YAgSi (P-62m)
functional: r2SCAN meta-GGA
cell parameter a: 7.043 Å
unit-cell parameter c: 4.188 Å

hexagonal MgAu$_2$Ga (#194), no grain boundaries, completely diffuse surface scattering, orientation average
functional: r2SCAN + a Boltzmann size-effect model
remark: not checked against measurements; its bulk resistivity comes from a calculation that missed its lab check
295 K resistivity of a 5 nm-thick film: 26.7 μΩ·cm
295 K resistivity of a 10 nm-thick film: 19.2 μΩ·cm
295 K resistivity of a 20 nm-thick film: 15.0 μΩ·cm
295 K resistivity of a 50 nm-thick film: 12.4 μΩ·cm

HfF4(100) with one added HfF4 unit, reaction Hf(hfac)* + F* + Hhfac(g) → Hf(hfac)2* + HF(g) at the added Hf atom (originally bonded to 6 F), 1.52 nm² cell
functional: r2SCAN+rVV10
remark: not checked against measurements
reaction energy for uptake of the ligand: -0.63 eV

4H-SiC (P63mc), Cr on Si's site, 4H polytype, charge -2, spin 2, on the quasi-cubic site of Si, about C3v symmetry, nucleus: C with 4 Si at 1.87 to 1.92 Å, 4.8 Å from the atom with the most spin, mean of 3 alike
functional: r2SCAN on HSE06 geometries
net spin within the atom's Voronoi cell: 0.004 electrons

isolated neutral Ga–Hg atom pair, b = 0 trajectory on the lowest electronic state found, as a function of relative translational energy
functional: scalar-relativistic MP2
remark: not checked against measurements
closest-approach distance at 1 eV: 2.124 Å
closest-approach distance at 3 eV: 1.932 Å
closest-approach distance at 10 eV: 1.675 Å
closest-approach distance at 30 eV: 1.429 Å
closest-approach distance at 100 eV: 1.160 Å
closest-approach distance at 300 eV: 0.919 Å

AlCl3/Si0.5Ge0.5(100) with OH bonded to the dimer Si and H bonded to the dimer Ge, alternating from side to side along the row, coverage 0.82 per nm², intact
functional: r2SCAN+rVV10
remark: one random arrangement of the alloy
Bader charge on the adsorbate (net, positive for electron loss): 0.00 e
adsorbate-induced shift of the vacuum level: 0.91 eV

the gas-phase dissociative electron attachment e⁻ + AsFBr → AsF + Br⁻
functional: B2GP-PLYP-D3(BJ)//ωB97X-D3(BJ)
remark: not checked against measurements
thermochemical threshold at 0 K: -0.54 eV

H interstitial in amorphous In-Ga-Zn-O (In:Ga:Zn = 3:2:1), sample #4, 174 atoms
functional: HSE06 hybrid DFT
remark: a learned potential made the glass; not checked against measurements; the RPA puts such levels lower in energy
+1/-1 charge-state transition level measured downward from the CBM (each charge at its preferred site, non-hydride configurations excluded at -1): -1.06 eV
(+1/-1) charge transition level below the conduction band minimum, between the most stable site of each charge state: -0.76 eV

gaseous In(mmp), mmp: 1-methoxy-2-methyl-2-propoxo
functional: PBE0-D3(BJ)
permanent electric dipole moment: 2.91 D
E$_{HOMO}$: -6.12 eV
calculated E$_{gap}$ (HOMO-LUMO): 5.10 eV
zero-point energy (ZPE): 414.5 kJ mol⁻¹
standard molar entropy at 298 K: 427 J/(mol K)
harmonic IR peak position of the most intense band: 1007 cm^-1

gas-phase reaction Ru(cyclo[CHCHCHCHN])(EtCp) + Si(NH2)4 → Ru(NHSi(NH2)3)(EtCp) + cyclo[CHCHCHCHNH], second reactant: a molecular model of an amino group; surface modeled: silicon nitride
functional: ωB97X-D3(BJ)
d(Ru-N) for the reacting bond of reactant 1: 2.18 Å
Mayer bond order of the first reactant's reacting ruthenium–nitrogen bond: 0.42
Hirshfeld stockholder charge of the first reactant's ruthenium atom: 0.31 e
R_H–N (reacting bond in reactant 2): 1.01 Å
Mayer bond order in reactant 2 of the H–N bond involved in the reaction: 0.95

gaseous TiF2(OH)2
functional: PBE0-D3(BJ)
permanent electric dipole moment: 3.20 D
E$_{HOMO}$: -10.03 eV
calculated E$_{gap}$ (HOMO-LUMO): 8.04 eV
zero-point energy (ZPE): 78.7 kJ mol⁻¹
standard molar entropy at 298 K: 363 J/(mol K)
harmonic IR peak position of the most intense band: 806 cm^-1

gas-phase dissociative electron attachment e⁻ + MoCl(PMe3) → Mo(PMe3) + Cl⁻
functional: CCSD(T)//ωB97X-D3(BJ)
remark: not checked against measurements; a ground state's spin is unsure
thermochemical threshold at 0 K: 1.49 eV